The (130) surface plane of Cu3Se2S [Cmcm, orthorhombic] was studied in r2SCAN, where its WF equals 5.42 eV.
Within r2SCAN, the (201) surface plane of TiCuAg2 [Pmmn, orthorhombic] is found to have a WF of 4.38 eV.
The (001) surface plane of hafnium diantimonide [C2/m, monoclinic] was studied in r2SCAN+rVV10, where its WF equals 4.90 eV.
Within r2SCAN, the (112) surface of Mn2FeRh3Sb2 [P-4m2] is found to have a WF of 4.45 eV.
Within PBEsol, the (113) surface plane of TiTa3Si2 [Cmmm, orthorhombic] is found to have a WF of 4.38 eV.
Within r2SCAN, the (110) surface plane of beta-PdCu is found to have a WF of 5.03 eV.
Within r2SCAN+rVV10, the (001) surface plane of Hf2CI2 [P21/m, monoclinic] is found to have a WF of 3.78 eV.
The (01-15) surface plane of Y2CdGa3Ge [P-3m1, trigonal] was studied in PBEsol, where its WF equals 4.04 eV.
Within r2SCAN, the (001) surface plane of BaLaScIrSiO3 [P4/nmm, tetragonal] is found to have a WF of 1.71 eV.
Within r2SCAN, the (112) surface plane of W5Si6 [I4/mmm, tetragonal] is found to have a WF of 4.68 eV.
Within r2SCAN+rVV10, the (10-14) surface plane of TbYSb2 [R-3m, rhombohedral] is found to have a WF of 4.15 eV.
The (110) surface plane of Li8Ca [I4/mmm, tetragonal] was studied in r2SCAN, where its WF equals 3.01 eV.
The (001) surface plane of Y3RhC4 [C2/m, monoclinic] was studied in r2SCAN+rVV10, where its WF equals 2.73 eV.
Within r2SCAN, the (121) surface of Ba3Mg4Si4 [Immm] is found to have a WF of 3.20 eV.
The (131) surface plane of titanium digermanide [Cmcm, orthorhombic] was studied in r2SCAN, where its WF equals 4.47 eV.
The (105) surface plane of AcCuBi2 [I4/mmm, tetragonal] was studied in r2SCAN+rVV10, where its WF equals 3.92 eV.
The (010) surface plane of LaNi [Cmcm, orthorhombic] (without spin polarization) was studied in r2SCAN, where its WF equals 2.33 eV.
Within r2SCAN, the (112) surface plane of YMg2Au [Cmcm, orthorhombic] is found to have a WF of 3.75 eV.
The (01-13) surface plane of Hf2Hg2N [P-3m1, trigonal] was studied in r2SCAN, where its WF equals 3.84 eV.
Within r2SCAN, the (110) surface plane of type-I clathrate Ba4Ag3Si20 is found to have a WF of 3.67 eV.
The (151) surface plane of Co3BeSi2 [Cmmm, orthorhombic] was studied in r2SCAN, where its WF equals 4.89 eV.
The (001) surface plane of Co3Ni2Pt [P-1, triclinic] was studied in r2SCAN, where its WF equals 5.06 eV.
Within r2SCAN, the (001) surface plane of HfGe [Pnma, orthorhombic] is found to have a WF of 4.07 eV.
Within r2SCAN+rVV10, the (111) surface plane of Th3Tl5 [Cmcm, orthorhombic] (terminated at a different atomic plane) is found to have a WF of 3.45 eV.
Within r2SCAN, the (010) surface plane of GeSiB6 [Imma, orthorhombic] is found to have a WF of 4.32 eV.
The (111) surface plane of TaRh2Pt [P4/mmm, tetragonal] was studied in r2SCAN, where its WF equals 5.22 eV.
Within r2SCAN, the (0001) surface plane of Pt2Cu [P-3m1, trigonal] is found to have a WF of 5.67 eV.
The (20-21) surface of ThCo5 [P6/mmm] was studied in r2SCAN, where its WF equals 3.73 eV.
Within r2SCAN, the (112) surface plane of MnGa3 [P42/mnm, tetragonal] is found to have a WF of 4.30 eV.
The (010) surface plane of YPd [Cmcm, orthorhombic] was studied in r2SCAN, where its WF equals 3.00 eV.
Within r2SCAN, the (107) surface of Ni2Pd4Pt3 [I4/mmm] is found to have a WF of 5.07 eV.
Within r2SCAN, the (0001) surface plane of RbGd2H2S2 [R-3m, rhombohedral] is found to have a WF of 1.84 eV.